Calculated properties

Task: estimate the r2SCAN result for Nb3CP2 (P-3m1).
Answer: density of states within about 0.2 eV of the Fermi level 0.497 states/eV per atom